[Hf(C2O4)(OH)3(H2O)]⁻(aq), octahedral, singlet, ligand bound by 2 carboxyl O; ligand, in any protonation state: oxalate
functional: B3LYP-D4/C-PCM with 12 explicit outer waters
average Hf–O(carboxyl) bond length: 2.212 Å
average Hf–OH bond length: 2.030 Å
average Hf–OH₂ bond length: 2.256 Å
number of H-bonds donated to outer-shell waters: 5
number of solute–outer water hydrogen bonds with the solute as acceptor: 8